First-principles data

low-density amorphous InGaZnO₄ (5.53 g/cm³), In atom (bonded to 4 O and 1 H; to 4 O without the defect; 2.30 Å from the defect) at interstitial H (charge -1; as H on metal; nearest metals Zn at 1.6 Å, Zn at 1.7 Å, In at 2.3 Å, Ga at 3.3 Å and Zn at 3.5 Å) by r²SCAN (remark: not checked against measurements; a learned potential made the glass; usually not the lowest form at this charge; without the cell's charged background, about 0.2 eV higher per unit of positive charge; with the core hole its sign may differ) -> In 1s binding energy shift in the initial-state approximation, relative to the In mean in the pristine film 0.31 eV, initial-state In 1s core-level shift (CLS) from the same atom's binding energy in the pristine structure -0.05 eV